Simulation summary

Compound & Method & Remark & ΔE‡ from the separately adsorbed reactants [eV] \\
\hline
elementary step CH3C(CH2)O* + O* → CH2C(CH2)O* + OH* on Ru(10-15) & RPBE//rev-vdW-DF2 & the barrier may be too low, as DFT didn't follow the whole path & 1.57 \\
elementary step H2O* + Cl* → HCl* + OH* on Mo(110) & optB88-vdW//rev-vdW-DF2 & the same calculation in rev-vdW-DF2 missed its lab check; the saddle is mainly another motion than the bond's breaking & 1.29 \\